Computed values

When RuNi2NaO6 in R3 is calculated with r²SCAN+U, the net magnetic moment μ is 0.10 Bohr magnetons per atom.
We ran r²SCAN on In2NiSc in Cmcm and found that its mean atoms-in-molecules (AIM) basin volume for Sc is 12.7 Å³, its mean atoms-in-molecules (AIM) basin volume for Ni is 17.6 Å³ and its mean atoms-in-molecules (AIM) basin volume for In is 22.8 Å³.
We ran r²SCAN+rVV10 on InK6Sb3 in P1 and found that its electron occupation of the 3p subshell per potassium atom is 6.0, its K 3p-band center vs. VBM (occupied states) is -14.60 eV, its electron occupation of the 5s subshell per indium atom is 1.2, its In 5s-band center vs. VBM (occupied states) is -5.24 eV, its electron occupation of the 5p subshell per indium atom is 2.0 and its electron occupation of the 5s subshell per antimony atom is 1.7.
When TiMnLaCaO6 in Pc is calculated with HSE06, the magnitude of the largest Mn magnetic moment within atomic spheres is 3.27 Bohr magnetons.
We ran r²SCAN+rVV10 on RhNi2Ba2 in R-3m and found that its perceptual lightness L* is 75, its a* (CIELAB colour) is 1, its b* value is 0.00 and its CIELAB chroma is 1.
We ran r²SCAN+rVV10 shifted to the HSE06 gap on CsVOCl4 in C2 and found that its calculated absorption onset relative to the band gap is 0.10 eV, its threshold energy for direct absorption of 10 per micrometer is 3.09 eV, its linear absorption coefficient (direct transitions, 589 nm) is 0.00 per μm and its ideal solar cell efficiency for a 0.5 μm thick absorber with direct absorption only is 9.1 %.
We ran r²SCAN+rVV10 on Cs2(OH)At in P21/m and found that its electron effective mass is 0.34 mₑ.
We ran r²SCAN on Ag2Cu3Sr in P6/mmm and found that its bulk resistivity times mean free path along the axis where the product is largest is 16.8 ×10⁻¹⁶ Ω m².
We ran r²SCAN on ZrHfCSe in P63mc and found that its average net Bader charge per Hf atom is 1.84 e, its average net Bader charge per Zr atom is 1.73 e, its average net Bader charge per C atom is -2.26 e and its average net Bader charge per Se atom is -1.31 e.
We ran r²SCAN shifted to the HSE06 gap + SOC on AlPbTlF6 in Imma and found that its threshold energy for direct absorption of 1 per micrometer is 5.33 eV, its calculated absorption onset relative to the band gap is 0.09 eV, its threshold energy for direct absorption of 10 per micrometer is 5.69 eV, its linear absorption coefficient (direct transitions, 589 nm) is 0.00 per μm and its ideal solar cell efficiency for a 0.5 μm thick absorber with direct absorption only is 0.0 %.
We ran r²SCAN+rVV10 on Rb4GeSiS6 in Cm and found that its electron m* at 21° relative to [101] is 0.92 mₑ, its electron effective mass m_e* along the b direction is 0.95 mₑ and its m_e* along [10−1] is 4.6 mₑ.
We ran r²SCAN on PtPd3Y4 in Pmm2 and found that its imaginary part of the dielectric constant due to interband transitions at 3 eV is 9.6 and its imaginary part of the dielectric constant due to interband transitions at 5 eV is 7.1.